Compound & Case & Functional & Remark & ΔE vs. the preferred site-symmetry-1 configuration [eV] & Average bond length around Re [Å] & Shortest bond length around Re [Å] & Longest bond length around Re [Å] & Magnitude of the Re off-centring from the lattice site [Å] \\
\hline
InGaZnO$_{4}$:Re (R3m, 11.1% substitution on the Zn site, [Re] = 1.4×10²¹ cm⁻³) & crystal with Ga and Zn in separate layers, periodic array of neutral dopants, at the undoped r2SCAN lattice, second-lowest competing form, site symmetry m & DFT-r2SCAN & not checked against measurements & 0.24 & 2.035 & 1.965 & 2.157 & 0.16 \\